DFT results

We ran DFT (PBEsol) on Fe9MnPtPd (space group Pm, no. 6) and found that its density of states within about 0.4 eV of the Fermi level is 1.095 states/eV per atom, its spin polarisation near the Fermi level is -7.91 % and its largest spin moment on one atom is 2.695 μB.
When In3Au5O4 (space group C2/m, no. 12) is calculated with DFT (PBE), the density of states within about 0.4 eV of the Fermi level is 0.167 states/eV per atom.
We ran optB88-vdW on Ru2CoSn (space group Pm-3m, no. 221) and found that its density of states within about 0.4 eV of the Fermi level is 1.323 states/eV per atom, its spin polarisation near the Fermi level is -21.05 % and its largest spin moment on one atom is 1.917 μB.
When MoCr3O8 (space group P2/m, no. 10) (-1.6% uniaxial strain along [001]) is calculated with LAK, the density of states within about 0.4 eV of the Fermi level is 0.270 states/eV per atom, the spin polarisation near the Fermi level is 79.09 % and the largest spin moment on one atom is 2.560 μB.
When NbV3O8 (space group Pmmm, no. 47) is calculated with DFT (PBE), the density of states within about 0.4 eV of the Fermi level is 0.524 states/eV per atom, the spin polarisation near the Fermi level is 86.44 % and the largest spin moment on one atom is 1.283 μB.
When RuCoNi2Si8 (space group P2/m, no. 10) (at 7.5 GPa) is calculated with WC, the density of states within about 0.4 eV of the Fermi level is 0.266 states/eV per atom.
When Hf3Ti2MoN6 (space group Pm) (-1.6% biaxial strain in the (010) plane) is calculated with DFT (PBEsol), the density of states within about 0.4 eV of the Fermi level is 0.377 states/eV per atom, the energy relative to the unstrained cell is 9.663 meV/atom and the mean in-plane stress, positive in tension is -9.393 GPa.
We ran DFT (PBEsol) on Ta3Si3C5 (space group Cm) (+3% biaxial strain in the (001) plane) and found that its density of states within about 0.4 eV of the Fermi level is 0.226 states/eV per atom, its energy relative to the unstrained cell is 30.11 meV/atom and its mean in-plane stress, positive in tension is 14.33 GPa.
We ran DFT-LDA on Hf4S5SeTe2 (space group P3m1) and found that its density of states within about 0.4 eV of the Fermi level is 0.405 states/eV per atom.
When Hf5Zr3N8 (space group Cm) (-2% uniaxial strain along [010]) is calculated with DFT (PBEsol), the density of states within about 0.4 eV of the Fermi level is 0.298 states/eV per atom and the uniaxial stress, positive in tension is -7.595 GPa.
When ZrW3O8 (space group P-4m2, no. 115) is calculated with r2SCAN meta-GGA (remark: doubtful), the density of states within about 0.4 eV of the Fermi level is 0.392 states/eV per atom.
We ran PBE+D3(BJ) on NbMoSe2S2 (space group P3m1, no. 156) (P3m1 order with 10% unlike pairs) and found that its density of states within about 0.4 eV of the Fermi level is 0.384 states/eV per atom and its energy relative to the P3m1 order with 40% unlike pairs is 3.161 meV/atom.
When W6Cr7 (space group R-3m, no. 166) is calculated with DFT (PBEsol) (remark: doubtful: the average over energy may be far from the value at the Fermi level itself, and can even change the other way), the density of states within about 0.4 eV of the Fermi level is 1.069 states/eV per atom.
When WNb2Mo3Co7 (space group R3m, no. 160) is calculated with DFT (PBEsol), the density of states within about 0.4 eV of the Fermi level is 1.175 states/eV per atom, the spin polarisation near the Fermi level is -5.93 % and the largest spin moment on one atom is 0.978 μB.
When Hf2Ti3Mo3N8 (space group Pm, no. 6) is calculated with DFT (PBE), the density of states within about 0.4 eV of the Fermi level is 0.373 states/eV per atom.
When ScCoSi (space group Pnma, no. 62) is calculated with rSCAN, the density of states within about 0.4 eV of the Fermi level is 0.461 states/eV per atom.